DFT results

Q: What does r2SCAN on r2SCAN+rVV10 geometries give for a surface Ga atom (bonded to 2 As, and to F of the adsorbate; 0.3 Å below the adsorbate-free surface's top heavy atom) beside reacted NF3 (split into FN (on As and Ga) and 2 × F (on Ga)) on bare GaAs(110) (coverage 0.74 per nm²) (remark: other products may be lower)?
A: The Q$_{Bader}$ of Ga (ground state) is 1.03 e and the final-state partial charge on Ga from Bader analysis, including the charge of the core hole is 1.03 e.

Q: What does r²SCAN give for a mercury substitutional on gallium in wurtzite gallium nitride (P6$_{3}$mc, hexagonal) (charge -1, atom: Ga with 4 N at 1.89 to 1.96 Å, 3.2 Å from the defect)?
A: The QTAIM atomic charge of Ga in the ground state is 1.62 e and the Bader charge difference Δq of Ga (defective minus pristine crystal) is 0.01 e.

Q: What does r²SCAN give for a complex of a boron substitutional on magnesium and a gallium substitutional on magnesium in periclase (magnesium oxide) (charge +2, atom: Ga with 6 O at 1.98 to 2.10 Å, part of the defect)?
A: The QTAIM atomic charge of Ga in the ground state is 1.92 e.

Q: What does r²SCAN give for a complex of a fluorine substitutional on oxygen and a germanium substitutional on gallium in β-gallium oxide (C2/m, monoclinic) (charge 0, on the O site with 3 Ga at 1.84 to 1.94 Å and the Ga site with 4 O at 1.84 to 1.87 Å)?
A: The Ga Bader charge (one atom, 4.2 Å from the defect center) is 1.99 e, the O Bader charge (one atom, 4.5 Å from the defect center) is -1.31 e and the O Bader charge (one atom, 5.6 Å from the defect center) is -1.31 e.

Q: What does r²SCAN give for an extra Ga atom in amorphous TaB2 (relaxed from the largest voids, mean over sites) (remark: a learned potential made the glass)?
A: The net atomic charge of Ga at its resting site from Bader analysis is 0.12 e, the Bader volume of Ga at rest is 12.5 Å^3, the Ga magmom, relaxed site is 0 μ_B and the shortest interatomic distance from Ga after relaxation is 2.06 Å.

Task: estimate the r²SCAN result for a complex of a nitrogen substitutional on phosphorus and a gallium vacancy in zinc blende gallium phosphide (F$\bar{4}$3m, cubic) (charge -3).
Answer: mean Bader charge on 3 Ga atoms at 2.5 Å from the defect centre 1.03 e, mean Bader charge on 3 P atoms at 2.9 Å from the defect centre -0.68 e, mean Bader charge on 6 Ga atoms at 4.0 Å from the defect centre 0.77 e and mean Bader charge on 3 P atoms at 4.7 Å from the defect centre -0.82 e